compound & system & functional & isotropic ¹¹B hyperfine coupling a [MHz] & axial ¹¹B hyperfine coupling b (A∥ = a + 2b) [MHz] & quadrupole coupling eQVzz/h of ¹¹B [MHz] & net spin on the atom (in its Voronoi cell) [electrons] \\
\hline
c-BN & carbon substitutional on nitrogen, charge 0, spin 1/2, about C3v symmetry, nucleus: B with 4 N at 1.56 to 1.57 Å, 2.91 Å from the atom with the most spin, mean of 3 alike & DD-PBE0 on HSE06 geometries & -3.10 & 0.53 & 0.08 & -0.002 \\